Calculated properties

ordered W0.75Mo0.25O3 [Amm2] (uniaxially strained by -1.2% along [010]) was studied in DFT-r2SCAN (remark: doubtful), where its directionally averaged hole effective mass (harmonic mean) equals 1.594 mₑ.

Within DFT-PBE, KLaZr2O6 [Fm-3m] (remark: doubtful) is found to have a directionally averaged hole effective mass (harmonic mean) of 1.418 mₑ.

Within DFT-r2SCAN, La2ZnTiO6 [Fm-3m] (remark: doubtful) is found to have a directionally averaged hole effective mass (harmonic mean) of 0.771 mₑ.

Ga2AlPAs2 [Pm] was studied in DFT-PBE, where its directionally averaged hole effective mass (harmonic mean) equals 0.170 mₑ.

Within vdW-DF, MgZnSn2O6 [Pm] (uniaxially strained by +0.5% along [010]) (remark: doubtful) is found to have a directionally averaged hole effective mass (harmonic mean) of 0.931 mₑ.

ordered WS1.25Se0.75 [P3m1] was studied in GLLB-SC, where its directionally averaged hole effective mass (harmonic mean) equals 0.959 mₑ.

YTaO4 [I-4m2] was studied in WC, where its directionally averaged hole effective mass (harmonic mean) equals 2.882 mₑ.

Within DFT-PBEsol, LaYO3 [P-3m1] (+3% biaxial strain in the (0001) plane, other dimensions held) (remark: doubtful) is found to have a directionally averaged hole effective mass (harmonic mean) of 1.070 mₑ.

ScLuTa2O8 [P2] (+3% [001] uniaxial strain, lateral dimensions fixed) was studied in DFT-PBEsol, where its directionally averaged hole effective mass (harmonic mean) equals 2.401 mₑ.

Within WC, BaSrHf2O6 [Fm-3m] is found to have a directionally averaged hole effective mass (harmonic mean) of 1.192 mₑ.

cubic CaTiO3 [Pm-3m] was studied in DFT-r2SCAN (remark: doubtful), where its directionally averaged hole effective mass (harmonic mean) equals 1.150 mₑ.

Within DFT-PBEsol, ZrHfSiO6 [P2] (at a pressure of 1.5 GPa) (remark: doubtful) is found to have a directionally averaged hole effective mass (harmonic mean) of 2.459 mₑ.

Zn3GeO4 [R3m] (-0.5% biaxial strain parallel to (0001)) was studied in rev-vdW-DF2 (remark: doubtful: the gap is so narrow that the bands may be inverted), where its directionally averaged hole effective mass (harmonic mean) equals 3.323 mₑ.

Ga3AlAs3Sb [Cm] (+1.6% [001] uniaxial strain, lateral dimensions fixed) was studied in DFT-PBEsol (remark: doubtful: the gap is so narrow that the bands may be inverted), where its directionally averaged hole effective mass (harmonic mean) equals 0.058 mₑ.

Within DFT-PBEsol, smithsonite (ZnCO3) (at a pressure of 5 GPa) is found to have a directionally averaged hole effective mass (harmonic mean) of 1.624 mₑ.

Within DFT-PBEsol, Mg4GeSiO8 [P3m1] (uniaxially strained by +1.6% along [0001]) is found to have a directionally averaged hole effective mass (harmonic mean) of 3.810 mₑ, an elastic strain energy of 2.438 meV per atom and a uniaxial stress σ (positive in tension) of 4.794 GPa.

MgInAlO4 [R3m] was studied in DFT-r2SCAN, where its directionally averaged hole effective mass (harmonic mean) equals 2.660 mₑ.

Within DFT-PBEsol, ferroelectric LiNbO3 (uniaxially strained by -3% along [1-100]) is found to have a directionally averaged hole effective mass (harmonic mean) of 1.802 mₑ, an elastic strain energy of 5.291 meV per atom and a uniaxial stress σ (positive in tension) of -5.447 GPa.

Within DFT (LDA), ZnCdIn4Se8 [C2] (uniaxially strained by -1% along [001]) is found to have a directionally averaged hole effective mass (harmonic mean) of 0.227 mₑ.

An atomically thin sheet of WTe2 (uniaxial Δa/a_0 = +1.5%, with a the shortest lattice vector) was studied in WC, where its directionally averaged hole effective mass (harmonic mean) equals 0.412 mₑ.

ordered In0.5Al0.5Sb [P-4m2] (uniaxially strained by -0.5% along [100]) was studied in mBJ, where its directionally averaged hole effective mass (harmonic mean) equals 0.163 mₑ.

Within r²SCAN+D4, Mg3Al2O6 [R3m] (remark: doubtful) is found to have a directionally averaged hole effective mass (harmonic mean) of 2.841 mₑ.

Within DFT-PBE, Ba2SrZr2SnO9 [P3m1] (-2% biaxial strain in the (0001) plane) is found to have a directionally averaged hole effective mass (harmonic mean) of 1.193 mₑ and a mean in-plane stress (negative in compression) of -6.014 GPa.

Sr2TiSnO6 [Fm-3m] (+2% biaxial strain parallel to (001)) was studied in DFT-PBE, where its directionally averaged hole effective mass (harmonic mean) equals 1.177 mₑ, its elastic strain energy equals 9.575 meV per atom and its mean in-plane stress (negative in compression) equals 5.862 GPa.

Within DFT-r2SCAN, ZnSe [P3m1] (with the lattice vectors of ZnS) is found to have a directionally averaged hole effective mass (harmonic mean) of 0.308 mₑ. In the lab, unstrained ZnSe (F-43m) shows a hole mass of 0.6 m_e (density-of-states).

Within rev-vdW-DF2, Ga2AlB3N6 [R3] is found to have a directionally averaged hole effective mass (harmonic mean) of 1.174 mₑ.

Within DFT (LDA), a sheet of GeSb2S2Te2 is found to have a directionally averaged hole effective mass (harmonic mean) of 1.473 mₑ.

Within r²SCAN+D3(BJ), AlN [F-43m] (on the lattice of GaN) is found to have a directionally averaged hole effective mass (harmonic mean) of 0.624 mₑ.

Sb2FeGaO6 [R3] (biaxially strained by -3% in the (0001) plane, cell otherwise fixed) was studied in DFT-PBE (remark: doubtful: the k-points may have missed a band edge, or a crossing of bands), where its directionally averaged hole effective mass (harmonic mean) equals 2.499 mₑ.

ZnPbO2 [P4mm] (-2% uniaxial strain along [100]) was studied in rev-vdW-DF2 (remark: doubtful), where its directionally averaged hole effective mass (harmonic mean) equals 0.711 mₑ.

Within DFT-PBEsol, an atomically thin sheet of SnCdTe2 is found to have a directionally averaged hole effective mass (harmonic mean) of 0.779 mₑ.

Within SCAN, Li2TaNbO6 [C2] (remark: doubtful) is found to have a directionally averaged hole effective mass (harmonic mean) of 1.458 mₑ.